Compound; Space group; System; Functional; Remark; E_form [eV/atom]
GaB₇N₄P₄; Pmm2; -; LDA; doubtful: it includes the strain energy of another functional's geometry; -0.45
ZrTaWC₃ (zirconium tantalum tungsten carbide); P3̄m1; P3̄m1 site ordering, fraction of unlike pairs = 33%; PBEsol; -; -0.54
InGaS2; P-6m2; -; PBE+D3; -; -0.69
Nb₉Ni₄Ge (niobium nickel germanide); I4/mcm; -; PBE; -; -0.21
PbTiO2S; Pmm2; -; SevenNet-l3i5 (machine-learned potential); -; -1.78
ordered HgS₀.₅Se₀.₅; P3m1; -; SevenNet-0 (machine-learned potential); -; -0.16
Sr2HfTiO6; Fm-3m; -; r2SCAN; -; -3.53
ordered W₀.₅Mo₀.₅N; Pmc2₁; -; LAK; doubtful: it includes the strain energy of another functional's geometry; -0.28
ZrTaSi₂ (zirconium tantalum silicide); P2₁/m; -; PET-OMat-S (machine-learned potential); -; -0.68
InB₃N₂As₂; Pmm2; -; LDA; doubtful: it includes the strain energy of another functional's geometry; 0.30
antiperovskite AlMn₃N; Pm3̄m; -; PBE; -; -0.39
Hf₂ZrC₃ (hafnium zirconium carbide); P2₁/m; -; MACE-MPA-0 (machine-learned potential); -; -0.98
MnKSO₄; Pnma; -; PBE+U; -; -1.83
WNbO₄ (tungsten niobium oxide); P6̄m2; -; LDA; doubtful: it includes the strain energy of another functional's geometry; -2.45
ordered TiGa₀.₅Al₀.₅; Cmmm; -; PBEsol; -; -0.47
KYIrO₄ (potassium yttrium iridium oxide); I4mm; -; r2SCAN; doubtful: it includes the strain energy of another functional's geometry; -1.98